Simulation summary

crystal	system	theory	remark	energy of the initial state relative to the neutral dangling bond alone and HF in the gas [eV]	energy of the final state relative to the neutral dangling bond alone and HF in the gas [eV]	reaction energy from separated reactants to separated products [eV]
Ge3≡Ge• dangling bond near the SiO₂/Ge(001) interface	1.1 Å into the Ge from interface 2, total charge 0, reaction: Ge• + HF → Ge-F + H	HISS	one path at one site in one model; not checked against measurements	-0.30	1.47	1.47